DFT results

hydroxylated m-HfO$_2$($\bar{1}$11) with 2.3 terminal OH, 2.3 bridging OH and 2.3 H$_2$O per nm², surface O atom (bonded to O and 3 Hf; 2.4 Å below the adsorbate-free surface's top heavy atom; one of 2 alike) beside reacted F2 (split into 2 × F (on Hf)), at a coverage of 0.76/nm²
functional: PBEsol ΔSCF on r²SCAN+rVV10 geometries
remark: its lab check passed, but had no case like this; other products may be lower; less sure, as electrons probably drifted into a level that the hole pulls down
O 1s binding energy (referenced to the vacuum level of the adsorbate-free surface, calibrated to one measured line): 537.00 eV
ΔBE(O 1s) vs. the substrate peak: 2.11 eV

clean GaN(10$\bar{1}$0), surface Ga atom (bonded to 3 N, and to As of the adsorbate; 0.1 Å below the adsorbate-free surface's top heavy atom) beside intact adsorbed AsH3, at a coverage of 1.01/nm²
functional: r²SCAN+rVV10
min. Ga-N bond distance: 1.84 Å
Ga-N bond length (max): 1.94 Å
surface–adsorbate Ga–As bond length: 2.60 Å

single Cd atom on freestanding pristine monolayer GaS
functional: RPBE on r²SCAN+rVV10 geometries
remark: the same calculation in r2SCAN+rVV10 missed its lab check
E$_{ads}$ at the most favorable site, referenced to the isolated atom, positive for binding: -0.14 eV
energy at the top of the pass-through barrier, relative to the atom far from the sheet: 3.80 eV

P diffusion along the (20-21)[1-210] symmetric tilt grain boundary in hcp Ru
functional: DFT (PBEsol)
remark: the same calculation in r2SCAN missed its lab check
energy of P in the substitutional position above its ground-state configuration there: 0.00 eV
energy of substitutional P paired with an Ru-site vacancy, relative to the lowest-energy P state there: 1.49 eV
energy difference between the P interstitial or interstitialcy and the most stable state of P there: 1.49 eV